Simulation summary

gaseous ZnH(OSiMe3) (name: hydrido(trimethylsiloxo)zinc) was studied in binary-encounter-Bethe (BEB) theory on Hartree-Fock orbitals with an ωB97M-V threshold (remark: not checked against measurements), where its total electron ionization cross section at 10 eV equals 0.0671 Å², its total electron ionization cross section at 12 eV equals 0.596 Å², its total electron ionization cross section at 15 eV equals 1.96 Å², its total electron ionization cross section at 20 eV equals 5.73 Å², its total electron ionization cross section at 30 eV equals 11.0 Å² and its total electron ionization cross section at 50 eV equals 15.4 Å². The reaction HfCp(NMe2)3 → C11H22HfN3* + H* (by C-H scission; HfCp(NMe2)3 = (cyclopentadienyl)tris(dimethylamido)hafnium) at a full inhibitor layer of 1,3-dimethylimidazol-2-ylidene (bound by IMe → C5H7N2* + ½ H2; 3.4 per nm²), less one molecule per cell, on bare W(110) (1.48 nm² cell) was studied in optB88-vdW//r²SCAN+rVV10 (remark: not checked against measurements), where its E_TS relative to the separated reactants equals -0.54 eV, its E_TS(inhibited) − E_TS(uninhibited), each at its best site equals 1.98 eV and its reaction energy before product desorption, relative to the separated reactants equals -1.58 eV. Within B2GP-PLYP-D3(BJ)//ωB97X-D3(BJ), the gas-phase ion-pair formation e⁻ + Mo(acac) → Mo⁺ + acac⁻ + e⁻ (acac: acetylacetonato) (remark: not checked against measurements; a ground state's spin is unsure) is found to have a thermodynamic threshold (T = 0 K) of 7.46 eV. Within HSE, Ti(Y) in cubic yttrium oxide [#206] (at the 8a Wyckoff position with 6 O nearest neighbours, average distance 2.28 Å) (remark: the carriers may be the host's own; a charge may not be stable; a further charge may be stable; this method missed its lab check) is found to have a lowest stable defect charge state of -1 e. Within RPBE, Bi_4 supported on the 0.25 ML (2×2) phase of hcp-bound O on Ru(0001) (minimum-energy configuration found, non-reacted with the surface) (remark: the same calculation in r2SCAN+rVV10 missed its lab check; a larger cell may hold a lower, longer shape) is found to have an energy released per atom when isolated adatoms aggregate into the cluster (positive if exothermic) of -0.24 eV, a single-atom removal energy, referenced to an isolated adatom on the surface of -0.65 eV, a mean adsorption energy per atom relative to free atoms (positive = exothermic) of 2.76 eV and a dissociation energy into adsorbed 2-atom and 2-atom clusters of -0.39 eV. Within r²SCAN-D4//PBE0-D3(BJ), the gas-phase reaction VCl3I → VCl3 + I is found to have a reaction enthalpy for bond cleavage at 298 K of 198.7 kJ mol⁻¹. An O atom (neighbours Ga at 1.81 Å (which has 4 O), Ga at 1.96 Å (5 O), Ga at 2.01 Å (4 O); 2.83 Å from the defect) at an O vacancy holding two H (charge +1; as one H on metal and a hydroxyl; the missing O was bonded to 3 Ga; nearest metals Ga at 1.9 Å, Ga at 1.9 Å, Ga at 2.5 Å, Ga at 3.3 Å and Ga at 3.5 Å) in amorphous Ga2O3 was studied in LAK on r²SCAN geometries (remark: not checked against measurements; a learned potential made the glass; this form is never the stable one in HSE06), where its A_iso(¹⁷O) equals -102 MHz, its smallest-magnitude principal component of the oxygen-17 hyperfine interaction equals -88.0 MHz, its intermediate-magnitude principal value of the ¹⁷O hyperfine tensor equals -89.0 MHz and its largest-magnitude principal value of the ¹⁷O hyperfine tensor equals -128 MHz. Within HSE06 on r²SCAN geometries, an O atom (bonded to 3 In; 3.75 Å from the defect) at an O vacancy (charge +2; the missing O was bonded to 2 In and 1 Zn; nearest metals Zn at 2.8 Å, In at 2.9 Å, Zn at 3.2 Å, In at 3.3 Å and Ga at 3.6 Å) in low-density a-InGaZnO₄ (ρ = 5.53 g/cm³) (remark: such values missed their lab check; a learned potential made the glass) is found to have a nuclear quadrupole coupling constant C_Q of ¹⁷O of 4.98 MHz. Within r²SCAN-D4/SMD//B3LYP-D4, Si–C bond cleavage in the SiC or SiCO cluster model Si(OH)₃-CH(SiH₃)₂ by HF in aqueous solution (3 additional explicit H₂O, etchant at 1 mol L⁻¹, associative reaction path) (remark: this method missed its lab check; the change with temperature is unreliable) is found to have a lg(k/s⁻¹) per bond from Eyring theory at 80 °C and c(etchant) = 1 mol/L of -6.7. Within transition-state theory on ωB97M(2)//PBE0-D3(BJ), the gas-phase reaction Sn(iBu)4 → SnH(iBu)3 + Me2C=CH2 (remark: not checked against measurements) is found to have a log10(k∞/s⁻¹) at 200 °C of -19.8, a log10(k∞/s⁻¹) at 300 °C of -14.0 and a log10(k∞/s⁻¹) at 400 °C of -9.9. The metal atom (of those within 4 Å) whose 1s level changes most at interstitial H (charge +1) in non-crystalline In–Ga–Zn oxide with [In]:[Ga]:[Zn] = 2:2:1 was studied in r²SCAN (remark: such values missed their lab check; a learned potential made the glass; some sites include a lasting rearrangement of the glass), where its largest magnitude of the ⁷¹Ga quadrupole coupling constant C_Q over 11 sites where the metal is Ga equals 39.5 MHz, its 1σ spread in the absolute ⁷¹Ga quadrupole coupling constant C_Q across 11 sites where the atom is Ga equals 8.3 MHz, its size of the quadrupole coupling C_Q of ⁷¹Ga (mean over the 8 sites where it's bonded to 4 O) equals 22.9 MHz and its size of the quadrupole coupling C_Q of ⁷¹Ga (mean over the 3 sites where it's bonded to 5 O) equals 17.9 MHz. three-coordinated Si defect (2 × Si, 1 × O neighbors) near the interface of Si(001) with Al₂O₃ (0.6 Å into the Si from interface 1, the upper (001) face of Si against Al2O3, total charge 0, reaction: Si• + H2 → Si-H + H) was studied in LC-ωPBE + transition-state theory with a kT/h prefactor (remark: one path at one site in one model; the released atom ends up bonded, not free; may include a change elsewhere in the stack; the same calculation in HSE06 missed its lab check), where its log10 of the forward rate constant (s⁻¹) from the ZPE-corrected barrier at 125 °C equals 3.4 and its log10 of the forward rate constant (s⁻¹) from the ZPE-corrected barrier at 400 °C equals 7.5. Mo(In) in bixbyite indium oxide [#206] (In site surrounded by 6 O atoms averaging 2.19 Å away, m_tot(q = +3) = 0 μB, m_tot(q = +2) = 1 μB) was studied in r²SCAN (remark: from an extrapolated curve; such barriers missed their lab check, and real ones can be far lower), where its classical barrier for electron capture at charge state +3 (configuration-coordinate diagram) equals 0.00 eV and its Marcus barrier for electron capture in charge state +3 equals 0.00 eV. Within harmonic transition-state theory on RPBE//rev-vdW-DF2, the reaction SiH3I* → SiH3* + I* on Co/Si-terminated CoSi(100) (remark: it probably has a faster way to split) is found to have a log10 k_fwd (s⁻¹) at 200 °C of 9.6, a log10 k_fwd (s⁻¹) at 300 °C of 10.1, a log10 k_fwd (s⁻¹) at 400 °C of 10.5, a log10 of the site-normalized backward rate constant in s⁻¹ at unit coverages, 300 °C of 9.3 and a log10 of the reactive uptake coefficient per gas-surface collision at T = 300 °C of 0.0. A Zn atom (bonded to 4 O at 1.95 to 2.05 Å) in In-Zn-O in the amorphous phase (In:Zn at. ratio 1:5) (melt-quench model no. 2, without defects) was studied in r²SCAN (remark: such values missed their lab check; a learned potential made the glass), where its C_Q (e²qQ/h) of ⁶⁷Zn equals 21.7 MHz and its electric field gradient asymmetry parameter equals 0.40. Re on Mo's site in 3R-MoS2 [R3m] (with the pure elements as reservoirs) was studied in HSE (remark: a hybrid suits this metal reservoir poorly; not checked against measurements), where its defect formation enthalpy with the Fermi energy at midgap equals 1.61 eV, its thermodynamically stable charge state at E_F = E_VBM + E_g/2 equals 1 e, its defect formation energy of the +1 charge state for E_F at the valence band edge equals 0.94 eV and its defect formation energy of the 0 charge state for E_F at the valence band edge equals 1.93 eV. single Pd adatom on a freestanding 1T-HfS₂ monolayer was studied in r²SCAN+rVV10 (remark: not checked against measurements), where its formation energy of the neutral defect relative to bulk fcc Pd equals 0.74 eV. An O atom (neighbours Ga at 1.82 Å (which has 4 O), Zn at 1.92 Å (4 O), Zn at 1.93 Å (4 O)) in non-crystalline In–Ga–Zn oxide with [In]:[Ga]:[Zn] = 1:2:1 (defect-free melt-quenched model 2, after rearrangement to a lower-energy configuration, 1 eV broadening, energies calibrated against the measured peak of ZnO) was studied in LAK with a full core hole on r²SCAN geometries (remark: not checked against measurements; a learned potential made the glass), where its O K-edge XAS peak cross-section (1st of 4 peaks) equals 1.10 Mb, its O K-edge XAS intensity at the top of peak 2 of 4 (as a cross section) equals 0.79 Mb, its O K-edge XANES peak cross-section (peak 3 of 4) equals 0.45 Mb and its O K-edge absorption cross section at the 4th of 4 peaks equals 0.49 Mb. Within B3LYP-D4/C-PCM, the second transition state in the aqueous cleavage of the Zn-O bond of Zn(OH)(H2O)2-OZn(OH)(H2O)2 (a cluster model of an oxide of In, Ga, Zn or Sn, such as IGZO or ITO) by HBr (3 further explicit waters, etchant at 1 mol/L, its parts already together, a path on which the metal first binds the new group; at this point: Zn-O forms and Zn-O breaks) is found to have a d(Zn–O) for the bond to the leaving group of 2.546 Å, a magnitude of the imaginary vibrational frequency of 111 cm⁻¹, a length of the forming Zn–O bond of 2.105 Å and an angle between the forming bond and the leaving-group bond of 64 deg. Within HSE, interstitial Sc in diamond cubic Si [Fd-3m] (in its lowest form at each charge) (remark: the spin is unsure) is found to have an Ω_rel at q = 0 of 10.8 Å3, a rate of change of formation energy with (001) in-plane biaxial tensile strain at charge 0 of -83 meV/% and a dE_f/dε (uniaxial stress ∥ [110], tensile ε > 0, q = 0) of -39 meV/%. A surface N atom (bonded to 2 Si, and to Hf of the adsorbate; 1.5 Å below the adsorbate-free surface's top heavy atom) beside the adsorbed product of the step N-H* + N-Hf(NH2)3* → (N)2Hf(NH2)2* + NH3 (earlier: HfCl4 binds at N-H and loses Cl as HCl, then NH3 replaces the grafted group's Cl with NH2, releasing HCl (three times)) on β-Si₃N₄ (0001) with surface densities of 6.0 nm⁻² for NH₂ and 6.0 nm⁻² for NH (surface coverage 0.67 nm⁻²) was studied in PBEsol ΔSCF on r²SCAN+rVV10 geometries (remark: its lab check passed, but had no case like this; the product may have lower forms), where its BE(N 1s) relative to E_vac of the surface prior to adsorption (single-line experimental calibration) equals 399.80 eV and its binding energy offset of the nitrogen 1s photoemission peak from the substrate's own peak equals -0.76 eV. An O atom (bonded to 1 Ga and 3 Zn; 3.00 Å from the defect) at an O vacancy (charge +2; the missing O was bonded to 1 In, 1 Ga and 2 Zn; nearest metals Ga at 1.9 Å, In at 2.4 Å, Zn at 2.4 Å, Zn at 2.9 Å and Zn at 3.0 Å) in non-crystalline In–Ga–Zn oxide with [In]:[Ga]:[Zn] = 3:1:2 was studied in r²SCAN (remark: not checked against measurements; a learned potential made the glass; includes a lasting rearrangement of the glass; without the cell's charged background, about 0.2 eV higher per unit of positive charge; with the core hole its sign may differ), where its initial-state O 1s core-level binding energy shift relative to the O average in the defect-free film equals 0.66 eV and its O 1s binding energy shift in the initial-state approximation, relative to the same atom without the defect equals 0.27 eV. Within rev-vdW-DF2 on r²SCAN+rVV10 geometries, one N2 molecule in a-SiO₂ (normal density, bond-switching model) (bottleneck of one cell, ring = 7 Si + 7 O, d(bottleneck center–nearest atom) = 2.32 Å in the unperturbed host, guest–host d_min = 2.53 Å for N···O) (remark: the same calculation in r2SCAN+rVV10 missed its lab check on average over such films; the glass is a bond-switching model) is found to have an activation energy for permeation, from the gas phase to the top of the easiest path through the glass of 1.08 eV and a migration energy E_m (deepest site to the peak of the lowest-barrier path across the glass) of 1.35 eV. the gas-phase conversion of IrF₆ to Ir(NH₂NH)F₅ via protonolysis by N₂H₄ with release of HF was studied in transition-state theory with Eckart tunneling on PW6B95-D3(BJ)//ωB97X-D3(BJ) (remark: the same calculation in ωB97M-V missed its lab check on rates; in ωB97M-V at 300 °C it's limited by collisions, so only an upper bound; spin-contaminated; one step's saddle wasn't found in DFT; needs a change of spin, so may be far slower; overstated, as the saddle lies below the reactants; strong spin-orbit coupling is left out), where its log10 of the high-pressure-limit rate constant (cm³ molecule⁻¹ s⁻¹) at 100 °C for the doublet pathway equals -9.4, its log10 of the high-pressure-limit rate constant (cm³ molecule⁻¹ s⁻¹) at 200 °C for the doublet pathway equals -9.3, its log10 of the high-pressure-limit rate constant (cm³ molecule⁻¹ s⁻¹) at 300 °C for the doublet pathway equals -9.3 and its log10 of the high-pressure-limit rate constant (cm³ molecule⁻¹ s⁻¹) at 400 °C for the doublet pathway equals -9.3.